DFT (PBEsol) predicts that SnHfO4 [Cmmm] (on the lattice of SnGeO4) (remark: without LO-TO splitting) has a top zone-centre optical mode of 937 cm-1. DFT (PBE) predicts that Sc2LuAlO6 [R3] has a crystallographic density Dx of 5.575 g/cc, a mean nearest-neighbour (NN) spacing of 2.008 Å, a unit-cell parameter a of 5.306 Å, a lattice parameter c of 14.21 Å and a mean distance between the lutetium site and the 6 closest atoms of 2.240 Å.